Calculated properties

TiN(111), with a full layer of F in the places of the next N, surface Ti atom (bonded to 6 N; 3.6 Å below the surface's top heavy atom; one of 12 alike)
functional: PBEsol ΔSCF on r²SCAN+rVV10 geometries
remark: its lab check passed, but had no case like this; an idealized termination
ΔEB(Ti 2p3/2) relative to the substrate line: -0.04 eV

hydroxylated (001) surface of anatase TiO2 with 4.7 terminal OH groups per nm², surface Ti atom (bonded to 5 O, and to S of the adsorbate; 1.6 Å below the adsorbate-free surface's top heavy atom) beside intact adsorbed EtSH, coverage = 0.78/nm2
functional: HSE06 ΔSCF on r²SCAN+rVV10 geometries
remark: its lab check passed, but had no case like this; the real surface's full reconstruction is left out; less sure for a transition metal in a compound
ΔEB(Ti 2p3/2) relative to the substrate line: -0.29 eV

clean (001) face of TiSi2 in the C54 structure, surface Ti atom (bonded to 6 Si, and to O and N of the adsorbate; 0.1 Å above the adsorbate-free surface's top heavy atom) beside intact adsorbed NO, coverage = 0.64/nm2
functional: PBEsol ΔSCF on r²SCAN+rVV10 geometries
remark: its lab check passed, but had no case like this; the thin slab distorts; the surface is metastable, as it has a lower form; at best metastable, as a reacted form is lower
ΔEB(Ti 2p3/2) relative to the substrate line: 0.78 eV